Computed values

crystal	space group	case	theory	avg. 1NN radial relaxation around the defect (+ outward, − inward) [angstrom]	max. displacement of host atoms [angstrom]
MgCu6Zn6	P6/mmm	Mg_Zn[0] (15-fold site), supercell size: 39 atoms	r2SCAN	0.022	0.059
Ca5Bi3O12	P-62m	Ca_Bi[0], supercell size: 40 atoms	r2SCAN	0.137	0.161
Cu4ZnAl3	Pmma	V_Zn[0], supercell size: 32 atoms	r2SCAN	-0.057	0.143
Ta6WMo	I4/mmm	neutral Mo-on-W antisite, 32-atom cell	r2SCAN	-0.006	0.014